## diamond cubic Si (Fd-3m), interstitial Ta, charge +2, spin 3/2, about Td symmetry, nucleus: Si with 4 Si at 2.34 to 2.36 Å, 4.83 Å from the atom with the most spin, mean of 4 alike
PBEsol on HSE06 geometries results
remark: sensitive to the k-mesh; rough, as it's sensitive to the k-mesh; the isotropic part lacks core polarization
isotropic ²⁹Si hyperfine coupling a: -4.39 MHz
axial ²⁹Si hyperfine coupling b (A∥ = a + 2b): -0.88 MHz